crystal, symmetry, system, theory, result
NiSbSn, "R-3m, #166", -, HSE06, density of states within about 0.2 eV of the Fermi level 0.399 states/eV per atom
Cr4BC, I422, -, M11-L, density of states within about 0.2 eV of the Fermi level 0.737 states/eV per atom
KOsOBr4, "C2/m, #12", -, r2SCAN+D3(BJ), density of states within about 0.2 eV of the Fermi level 0.848 states/eV per atom
CoSn2, "I4/mcm, #140", -0.75% uniaxial strain parallel to [001], PBEsol, "density of states within about 0.2 eV of the Fermi level 0.478 states/eV per atom; energy relative to the unstrained cell 0.520 meV/atom; uniaxial stress, positive in tension -1.423 GPa"
RuNi2Cu3, "Pm, #6", -, HSE06, density of states within about 0.2 eV of the Fermi level 0.478 states/eV per atom
Zr3Co2Ga3, "P-62m, #189", -, r2SCAN, density of states within about 0.2 eV of the Fermi level 0.513 states/eV per atom
V3Re4Si, Pmmm, -, r2SCAN, density of states within about 0.2 eV of the Fermi level 0.487 states/eV per atom
Ta4VCr5, "P4/mmm, #123", -, r2SCAN, density of states within about 0.2 eV of the Fermi level 1.009 states/eV per atom
NiAl3, "Pmmm, #47", -2.4% biaxial strain parallel to (010), PBEsol, "density of states within about 0.2 eV of the Fermi level 0.409 states/eV per atom; mean Fermi velocity 7.277 10⁵ m/s; energy relative to the unstrained cell 11.06 meV/atom; mean in-plane stress, positive in tension -5.487 GPa"
ZrAgPb, I4/mmm, -, PBEsol, density of states within about 0.2 eV of the Fermi level 0.347 states/eV per atom
La4Pd3Li, Pmm2, -, HSE06, density of states within about 0.2 eV of the Fermi level 0.698 states/eV per atom
WSnS2Se2, R3m, at 3 GPa, LDA, density of states within about 0.2 eV of the Fermi level 0.219 states/eV per atom
Sr2Ca3Ni2, "C2/m, #12", -, HSE06, density of states within about 0.2 eV of the Fermi level 0.382 states/eV per atom; shear modulus (Hill average) 11.60 GPa; Young's modulus (Hill average) 29.52 GPa; Poisson's ratio (Hill average) 0.273; longitudinal speed of sound in a polycrystal 3.510 km/s; transverse speed of sound in a polycrystal 1.962 km/s
Ta3Ni, "Pm-3n, #223", -, LDA, density of states within about 0.2 eV of the Fermi level 0.979 states/eV per atom
L10 AuCu, -, -0.8% uniaxial strain parallel to [110], HSE06, density of states within about 0.2 eV of the Fermi level 0.232 states/eV per atom
Ba2In6Cd, "P-3m1, #164", -, HSE06, density of states within about 0.2 eV of the Fermi level 0.445 states/eV per atom